Calculated properties

crystal & system & functional & surface deformation energy [eV] & E_def(adsorbate) [eV] & interaction energy of adsorbate and substrate frozen in their adsorbed geometries [eV] & nonlocal dispersion contribution to the adsorption energy [eV] \\
\hline
hexafluorobutadiene adsorbed on Si(111), with one CH3 on each top Si atom & coverage 0.87 per nm², intact & r2SCAN+rVV10 & 0.00 & 0.01 & -0.38 & -0.26 \\